Computed values

* ZnAg₆Mg₈ [R3̄]: r2SCAN intraband plasma frequency 6.16 eV, root-mean-square Fermi velocity 8.38 ×10⁵ m/s, figure of merit ρ_0λ 11.6 ×10⁻¹⁶ Ω m², min. plasma freq. 6.01 eV, highest plasma frequency ω_p in any direction 6.24 eV, best-axis ρλ 11.6 ×10⁻¹⁶ Ω m²
* Au₃CrTi₄ [P4/mmm]: r2SCAN intraband plasma frequency 3.86 eV, root-mean-square Fermi velocity 3.79 ×10⁵ m/s, figure of merit ρ_0λ 13.5 ×10⁻¹⁶ Ω m², min. plasma freq. 1.56 eV, highest plasma frequency ω_p in any direction 4.60 eV, best-axis ρλ 9.62 ×10⁻¹⁶ Ω m²
* CoMnSrP₂ [I4̄m2]: r2SCAN intraband plasma frequency 2.80 eV, root-mean-square Fermi velocity 4.02 ×10⁵ m/s, figure of merit ρ_0λ 27.5 ×10⁻¹⁶ Ω m², min. plasma freq. 2.76 eV, highest plasma frequency ω_p in any direction 2.81 eV, best-axis ρλ 27.2 ×10⁻¹⁶ Ω m²
* Ag₂ScSi₂ [I4/mmm]: r2SCAN intraband plasma frequency 4.15 eV, root-mean-square Fermi velocity 6.97 ×10⁵ m/s, figure of merit ρ_0λ 20.7 ×10⁻¹⁶ Ω m², min. plasma freq. 4.05 eV, highest plasma frequency ω_p in any direction 4.21 eV, best-axis ρλ 19.0 ×10⁻¹⁶ Ω m²
* Bi₃TeO₇ [C222₁]: r2SCAN intraband plasma frequency 1.39 eV, root-mean-square Fermi velocity 2.93 ×10⁵ m/s, figure of merit ρ_0λ 76.7 ×10⁻¹⁶ Ω m², min. plasma freq. 0.64 eV, highest plasma frequency ω_p in any direction 2.22 eV, best-axis ρλ 30.2 ×10⁻¹⁶ Ω m²
* Sn₄Ga₂In₅ [P2/m]: r2SCAN intraband plasma frequency 6.51 eV, root-mean-square Fermi velocity 9.65 ×10⁵ m/s, figure of merit ρ_0λ 12.0 ×10⁻¹⁶ Ω m², min. plasma freq. 5.67 eV, highest plasma frequency ω_p in any direction 7.54 eV, best-axis ρλ 9.33 ×10⁻¹⁶ Ω m²
* LaPd3Al2 [P6/mmm]: r2SCAN intraband plasma frequency 5.20 eV, root-mean-square Fermi velocity 6.16 ×10⁵ m/s, figure of merit ρ_0λ 12.0 ×10⁻¹⁶ Ω m², min. plasma freq. 3.69 eV, highest plasma frequency ω_p in any direction 7.33 eV, best-axis ρλ 6.78 ×10⁻¹⁶ Ω m²
* Ba2Pt2Ga [C2/c]: r2SCAN intraband plasma frequency 1.87 eV, root-mean-square Fermi velocity 4.16 ×10⁵ m/s, figure of merit ρ_0λ 64.1 ×10⁻¹⁶ Ω m², min. plasma freq. 1.46 eV, highest plasma frequency ω_p in any direction 2.28 eV, best-axis ρλ 45.0 ×10⁻¹⁶ Ω m²